Computed values

PET-OMAD-S (machine-learned potential) run on Cu2InAlTe2Se2 (space group #1) (remark: without LO-TO splitting) finished: maximum zone-center phonon frequency (no LO-TO splitting) = 326 cm⁻¹
DFT (PBEsol) run on Pd-Pt-Ag-Ga compound Pd3PtAg2Ga2 (space group #107) finished: mean atomic volume = 14.9 Å^3/atom